Within DFT-LDA, CSi2O6 in C222, #21 is found to have a volume of 11.5 Å3/atom. Within Tersoff (force field), GeSi9 in I-4m2 (-0.8% uniaxial strain along [100]) is found to have a volume of 20.2 Å3/atom. Within CHGNet 0.3.0 (machine-learned potential), AlBP2 in Pm, #6 is found to have a volume of 15.7 Å3/atom. SnSiO4 in P2 was studied in DFT (PBEsol), where its volume equals 14.0 Å3/atom. WFeCo2P2 in Pmc21, #26 (under biaxial strain of -1.5% in the (001) plane) was studied in DFT (PBE), where its volume equals 11.5 Å3/atom. CoNi3Si8 in P4/mmm, #123 was studied in DFT (PBE), where its volume equals 13.2 Å3/atom. Within DFT-LDA, ordered Ga0.5Al0.5N in P3m1, #156 ([11-20] axis strained uniaxially by +1%) is found to have a volume of 10.9 Å3/atom. Within DFT (PBEsol), Pb2GeS3 in P-3m1, #164 (under biaxial strain of +2.4% in the (0001) plane) is found to have a volume of 23.9 Å3/atom. SnGeO4 in F-43m was studied in LAK, where its volume equals 24.9 Å3/atom. Within r2SCAN meta-GGA, Ti3AlC2 MAX phase is found to have a volume of 12.7 Å3/atom. Within TPSS, AuInSeTe in P3m1, #156 (under 6 GPa pressure) is found to have a volume of 28.0 Å3/atom. NdRh3C in Pm-3m, #221 (under biaxial strain of +0.75% in the (001) plane) was studied in revPBE, where its volume equals 15.4 Å3/atom.